DFT results

Compound; Case; Theory; Remark; Initial-state As 3d BE with the defect minus that without it, for one atom 3.2 Å from the defect center [eV]; Initial-state O 1s BE with the defect minus that without it, for one atom 3.3 Å from the defect center [eV]; Initial-state As 3d BE with the defect minus that without it, for one atom 3.4 Å from the defect center [eV]; Initial-state O 1s BE with the defect minus that without it, for one atom 3.4 Å from the defect center [eV]; Initial-state Al 2p BE with the defect minus that without it, for one atom 3.5 Å from the defect center [eV]; Initial-state O 1s BE with the defect minus that without it, for one atom 3.6 Å from the defect center [eV]
Al₂O₃ on the cation-terminated In₀.₅Ga₀.₅As(001) surface; "O vacancy (charge 0; at the interface; nearest its centre are O at 1.4 Å, Al at 1.8 Å and Ga at 1.9 Å) in a stack"; PBEsol on HSE06 geometries; "atoms' shifts narrowly missed their lab check; one small model of the interface; the alloy is an ordered stand-in; includes a wider rearrangement of the stack; its carriers may lie in a trap of the stack's own; atoms move off their sites"; 0.00; 1.21; -0.48; -0.22; 0.85; -0.01